With r2SCAN on HSE06 geometries, we obtain for a F–Ti defect pair (FO–TiHf) in o-hafnium oxide (No. 29) (charge -1, spin 1, on the O site with 3 Hf at a mean 2.10 Å, about C1 symmetry, nucleus: O with 3 Hf at 2.10 to 2.16 Å and 1 Ti at 2.16 Å, 2.16 Å from the atom with the most spin) (remark: the electron may be partly the host's own) a ¹⁷O quadrupole coupling constant of -1.36 MHz and a N↑ − N↓ in the atom's Voronoi cell of 0.032 electrons.